Computed values

compound & space group & functional & result \\
\hline
Rb7K5O6 & Amm2 & r²SCAN+rVV10 & VB1–VB2 splitting 0.00 eV \\
C$_{14}$H$_{15}$NO$_{7}$ & P2$_{1}$ & DFT-HSE06 & theoretical smallest direct band-gap energy E$_{g}$,dir 3.67 eV; theoretical energy gap including spin-orbit interaction 3.67 eV \\